Computed values

tetragonal WTa$_{4}$Si$_{3}$ (#140) | DFT-r2SCAN | magnetic moment: 0.00 μB/atom
rhombohedral CdMgTe$_{2}$ (#160) | r²SCAN+rVV10 | density: 4.79 g/cm³ | energy above competing phases: 2 meV/atom | cohesive energy: 2.81 eV/atom
glaserite tripotassium sodium disulfate | DFT-HSE06 | computed band gap: 7.46 eV
double perovskite Ba2MnWO6 (Fm-3m) | DFT-r2SCAN | energy to give off O2: 8.45 eV per molecule | mass that the first step gives off as O2: 10.5 %
NaEuO2 (R-3m) | DFT-r2SCAN (remark: the magnetic order is undecided) | magnetic moment: 1.50 μB/atom
orthorhombic Co$_{3}$ReP$_{2}$ (#31) | DFT-r2SCAN | volume: 11.2 Å³/atom
WBO4 (I41/a) | DFT-r2SCAN | density: 9.06 g/cm³ | energy above competing phases: 291 meV/atom | cohesive energy: 6.33 eV/atom
rhombohedral ReVF$_{6}$ (#148) | r²SCAN+U+rVV10 | formation energy: -2.59 eV/atom
rhombohedral nickel trifluoride (#148) | r²SCANh | computed least direct gap: 2.28 eV | density: 4.51 g/cm³
tetragonal Zn$_{4}$Pt$_{3}$Ir (#139) | DFT-r2SCAN | formation energy: -0.52 eV/atom
LiAg3O2 (Ibam) | DFT-PBE | density: 6.91 g/cm³ | energy above competing phases: -14 meV/atom | cohesive energy: 3.15 eV/atom [experiment: density 7.04 g/cm³]
tetragonal Cr$_{2}$LaNaO$_{8}$ (#82) | DFT-r2SCAN | bulk modulus: 78 GPa